Sr2MgSb2 [Cmc2_1, No. 36]; r²SCAN+rVV10 (remark: doubtful: it includes the strain energy of another functional's geometry); E_f: -1.1 eV/atom
Pb9Te2Se [C2/m]; AM05 (remark: doubtful: it includes the strain energy of another functional's geometry); E_f: 0.0 eV/atom